Computed values

* FOY in Pnma, n-type conduction: r2SCAN + SOC Seebeck coefficient α for a doping density of 1e+18/cm³ at 600 K -580 μV/K, Seebeck coefficient α for a doping density of 1e+19/cm³ at 600 K -386 μV/K, Seebeck coefficient α for a doping density of 1e+20/cm³ at 600 K -228 μV/K, Seebeck coefficient α for a doping density of 1e+21/cm³ at 600 K -155 μV/K
* rock salt DySb, n-type conduction: HSE Seebeck coefficient α for a doping density of 1e+18/cm³ at 600 K -9 μV/K, Seebeck coefficient α for a doping density of 1e+19/cm³ at 600 K -9 μV/K, Seebeck coefficient α for a doping density of 1e+20/cm³ at 600 K -10 μV/K, Seebeck coefficient α for a doping density of 1e+21/cm³ at 600 K -16 μV/K
* Mg2O4Pd in Imma, p-type transport: r2SCAN + SOC (remark: The undoped crystal's own electrons and holes change the coefficient by 10 μV/K or more up to 10¹⁹ per cm³ at 900 K, and the second set's often at heavier doping and lower temperature too. Those values hang on the gap, and on giving electrons and holes the same relaxation time. r2SCAN usually makes a gap too narrow. HSE06 gives these bands a gap of 2.47 eV) Seebeck coefficient α for a doping density of 1e+18/cm³ at 600 K 718 μV/K, Seebeck coefficient α for a doping density of 1e+19/cm³ at 600 K 520 μV/K, Seebeck coefficient α for a doping density of 1e+20/cm³ at 600 K 325 μV/K, Seebeck coefficient α for a doping density of 1e+21/cm³ at 600 K 148 μV/K
* ordered Mg0.5Zn0.5Se in P-4m2, n-type conduction: HSE06 + SOC Seebeck coefficient α for a doping density of 1e+18/cm³ at 600 K -359 μV/K, Seebeck coefficient α for a doping density of 1e+19/cm³ at 600 K -174 μV/K, Seebeck coefficient α for a doping density of 1e+20/cm³ at 600 K -53 μV/K